Calculated properties

When Ba3Au4Sn4 (space group Immm) is calculated with r2SCAN meta-GGA, the N_5d(E_F) of Ba in states/(eV·Ba atom) is 0.54, the N_5d(E_F) of Au in states/(eV·Au atom) is 0.11, the N_5s(E_F) of Sn in states/(eV·Sn atom) is 0.047 and the N_5p(E_F) of Sn in states/(eV·Sn atom) is 0.82.
When RbSr3Br7 (space group C2/m) is calculated with r2SCAN+rVV10, the formation energy from the elements is -2.31 eV atom⁻¹.